Task: estimate the r2SCAN meta-GGA result for interstitial boron at the Σ3 (111)[1-10] symmetric tilt grain boundary in NiAl with the CsCl structure (with 1.76 solute atoms per square nanometre) (remark: not checked against measurements).
Answer: lowest segregation energy relative to the same kind of site in bulk NiAl (negative if bound) -1.51 eV